With MACE-MPA-0+D3(BJ) (machine-learned potential), we obtain for substitutional As on the S site (As_{S}) (3-fold site) in antimony trisulfide [No. 12] (substitution level 1/18) a substitution energy of 1.0 eV.